{"compound": "MgHfPtZn", "space_group": "F-43m", "method": "DFT (r2SCAN)", "density of states within about 0.2 eV of the Fermi level [states/eV per atom]": 0.426, "mean Fermi velocity [10⁵ m/s]": 4.558}
{"compound": "MnNi3Zn2", "space_group": "P-3m1", "system": "Pd(Ni) center (next to 1 Mn and 7 Zn), 1 in 18", "method": "SOGGA", "density of states within about 0.4 eV of the Fermi level [states/eV per atom]": 0.547, "spin polarisation near the Fermi level [%]": -18.33, "net spin moment of the cell [μB]": 26.44, "largest spin moment on one atom [μB]": 3.313}
{"compound": "TaNbC2", "space_group": "P4/mmm", "method": "DFT (LDA)", "density of states within about 0.4 eV of the Fermi level [states/eV per atom]": 0.337}
{"compound": "Ba3V2O8", "space_group": "R-3m", "system": "As(O) center (5-fold site), 1 in 16", "method": "hybrid DFT (HSE06)", "substitution energy [eV]": 6.4}